Simulation summary

Crystal; Symmetry; Method; Result
Ni₄NdSi; No. 65; r²SCAN; "width of hyperbolic range 0.00 eV; mean interband ε2 from 800 to 2500 nm 50"
HfUBaS₆; No. 163; r²SCAN+rVV10; volume 27.9 Å³/atom
Sn₃AlIr₂Ca₂; No. 8; r²SCAN; mean interband ε2 from 800 to 2500 nm 25
Ni₃CuS₈; No. 148; r²SCAN; "shear modulus 62.3 GPa; Young's modulus 153 GPa; Poisson ratio 0.22; density 4.44 g/cm³; hydrostatic bulk modulus 92.2 GPa; universal anisotropy index 0.01"
La₃CO₂; No. 71; r²SCAN; states at the Fermi level 0.26 per eV per atom
CuLi₂P; No. 194; r²SCAN; "width of hyperbolic range 0.12 eV; mean interband ε2 from 800 to 2500 nm 0.07"
ThPb₃Tl₂Te₆; No. 12; r²SCAN+rVV10; "field gradient Vzz (Tl) -1.18 ×10²¹ V/m²; field gradient's asymmetry (Tl) 0.07; field gradient Vzz (Th) 6.32 ×10²¹ V/m²; field gradient's asymmetry (Th) 0.67; quadrupole coupling size (Th) 475 MHz; highest NQR line (Th) 133 MHz"
SnAgTi₆; No. 187; r²SCAN; "field gradient Vzz (Ag) 3.16 ×10²¹ V/m²; field gradient's asymmetry (Ag) 0.41; field gradient Vzz (Sn) 1.25 ×10²¹ V/m²; field gradient's asymmetry (Sn) 0.99"
BiGa₂In₈; No. 12; r²SCAN; states at the Fermi level 0.45 per eV per atom
CuMoO3F2; P21/m; r²SCAN+U; "energy above hull 0.0 meV/atom; density 4.60 g/cm³"
ZrTiCSb; P-3m1; r²SCAN; "field gradient Vzz (Zr) 2.98 ×10²¹ V/m²; field gradient's asymmetry (Zr) 0.00; quadrupole coupling size (Zr) 12.7 MHz; highest NQR line (Zr) 3.81 MHz; field gradient Vzz (Ti) 1.18 ×10²¹ V/m²; field gradient's asymmetry (Ti) 0.00"
AlPt₂TiLa; No. 119; r²SCAN; "mean Bader charge (La) 1.60 e; mean Bader charge (Ti) 1.41 e; mean Bader charge (Pt) -2.37 e; mean Bader charge (Al) 1.72 e"
Sn₄Ag₂Sr₃; No. 12; r²SCAN; elastic constant (C46) -3.4 GPa
Ga₃Au₄CuBa₂; No. 115; r²SCAN; "electrons per atom (filled shells, Ga 4s) 1.5; band centre from the Fermi level (filled shells, Ga 4s) -6.19 eV; electrons per atom (filled shells, Ga 4p) 2.5; band centre from the Fermi level (filled shells, Ga 4p) -2.89 eV"
Sr2RhPdN; P4/mmm; r²SCAN; "width of hyperbolic range 0.00 eV; mean interband ε2 from 800 to 2500 nm 20"
Y₆Sr₇SeF₃₀; No. 148; r²SCAN; hole mass (in the ab plane) 37 m_e
Al₂RhFe; No. 123; r²SCAN; "interband ε2 (0.5 eV) 11; interband ε2 (0.75 eV) 31; interband ε2 (1 eV) 34; interband ε2 (1.25 eV) 37; interband ε2 (1.5 eV) 33; interband ε2 (2 eV) 16"
Ni₆Sr₃Sb₄P₂; No. 71; r²SCAN; "interband ε2 (3 eV) 8.9; interband ε2 (5 eV) 6.6"
Al₂MoTi₈; No. 12; r²SCAN; resistivity times mean free path along worst axis 42.0 ×10⁻¹⁶ Ω m²
NpCu₂Na₂Te₄; No. 2; r²SCAN+rVV10; net moment 0.00 μB/atom
PbTl₂Cl₈; No. 12; r²SCAN+rVV10; calculated least direct gap with spin-orbit coupling 2.37 eV
europium(II) bromide (EuBr₂); No. 85; r²SCAN+rVV10; "bulk over shear modulus 1.89; longitudinal sound speed 3.01 km/s; transverse sound speed 1.68 km/s; mean sound speed 1.87 km/s; Debye temperature 178 K; minimum lattice thermal conductivity 0.36 W/(m K)"
RbSe₃S; No. 2; r²SCAN+rVV10; "energy above hull 77 meV/atom; cohesive energy 2.83 eV/atom; density 3.73 g/cm³"
RuGd₂O₆; No. 15; r²SCAN; "gap slope with pressure -3.6 meV/GPa; calculated gap slope with log volume 0.44 eV; calculated least direct gap slope with log volume 0.51 eV; log moment slope with log volume 0.04; hydrostatic bulk modulus 125 GPa"
Zn₂Au₈Sb; No. 12; r²SCAN; "colour CIELAB (L*) 88; colour CIELAB (a*) -1; colour CIELAB (b*) 3; colour CIELAB (C*) 3"
AlAu₄Mg₂Ca; No. 166; r²SCAN; energy of formation -0.60 eV/atom
SrCsP; No. 129; r²SCAN + spin-orbit coupling; "valence spin splitting 0.00 meV; valence spin splitting coefficient α 0.00 eV Å; conduction spin splitting 0.00 meV; conduction spin splitting coefficient α 0.00 eV Å"
Rh₃ScLa₂Sb₄; No. 115; r²SCAN; "interband ε2 (3 eV) 12; interband ε2 (5 eV) 8.1"
ordered ScPtGe₀.₅Si₁.₅; No. 8; r²SCAN; "field gradient Vzz (Ge) 7.75 ×10²¹ V/m²; field gradient's asymmetry (Ge) 0.34; quadrupole coupling size (Ge) 36.7 MHz; highest NQR line (Ge) 6.06 MHz"
ScMnTlBr₆; No. 163; r²SCAN+U+rVV10; "electrons per atom (filled shells, Tl 6s) 2.0; band centre from the valence band top (filled shells, Tl 6s) -3.47 eV; electrons per atom (filled shells, Tl 6p) 0.8; electrons per atom (filled shells, Mn 3d) 5.2; band centre from the valence band top (filled shells, Mn 3d) -3.29 eV; electrons per atom (filled shells, Sc 3d) 1.5"
MoTaTi₂; No. 216; r²SCAN; "absorption of a small sphere in water (400 to 700 nm) 14 μm²/μm³; absorption of a small sphere in water (700 to 1350 nm) 5.6 μm²/μm³"
CsRb2OsCl8; P2/m; HSE; calculated least direct gap 0.61 eV